DFT results

When a Ga atom (neighbours O at 1.79, 1.85, 1.86 and 1.94 Å; nearest metal Zn at 2.76 Å; 1.73 Å from the defect) at an O vacancy (charge +2; the missing O was bonded to 2 In and 1 Ga; nearest metals Ga at 1.7 Å, In at 2.5 Å, In at 2.7 Å, Zn at 3.1 Å and In at 3.4 Å) in InGaZnO$_{4}$ (amorphous, low density, 4.75 g/cm³) is calculated with r2SCAN ΔSCF (remark: not checked against measurements; a learned potential made the glass; without the cell's charged background, about 0.2 eV higher per unit of positive charge), the Ga 2p core-level binding energy shift relative to the Ga average in the defect-free film is 0.56 eV.